## Cs6Cr2O7 [P21/c, no. 14]
r2SCAN results
theoretical gap's slope with the logarithm of the volume: 0.07 eV
gap's slope with pressure: -2.1 meV per GPa
theoretical least direct gap's slope with the logarithm of the volume: 0.07 eV
growth of the moments for 1% more volume: 0.10 %